First-principles data

formula  system  method  remark  heaped or upright minus flat-lying energy difference [eV]
Co_4 adsorbed on TMS-functionalized α-cristobalite SiO2(101) (2.4 O-TMS and 2.4 OH groups per nm²)  no reaction with the surface  rev-vdW-DF2  the same calculation in r2SCAN+rVV10 missed its lab check; may include a change of the surface itself; an atom lies within the surface; rests on an intact structure that is metastable against reacting with the surface; the flat form isn't level  -0.72